Calculated properties

An Al atom (bonded to 3 O at 1.68 to 1.79 Å and 1 H at 1.69 Å; bonded to the added H; 1.2 Å into the amorphous Al2O3 from the interface) at an O vacancy with added H (charge +1; 1.1 Å into the amorphous Al2O3 from the interface) in a stack of amorphous Al₂O₃ on an amorphous SiO₂ substrate was studied in HSE06 (remark: one small model of the interface), where its ground-state Al partial charge from intrinsic atomic orbitals equals 1.28 e.

Within HSE06, an Al atom (bonded to 4 O at 1.71 to 1.78 Å; 4.9 Å from the defect's centre; 0.9 Å into the amorphous Al2O3 from the interface) at an O vacancy with added H (charge +3; 2.1 Å into the amorphous InGaZnO4 from the interface) in a stack of amorphous Al₂O₃ on an amorphous InGaZnO₄ substrate (remark: one small model of the interface; includes a wider rearrangement of the stack; an unsure alignment; atoms move off their sites; the passivant doesn't stay bonded at the defect) is found to have a ground-state Al partial charge from intrinsic atomic orbitals of 1.32 e.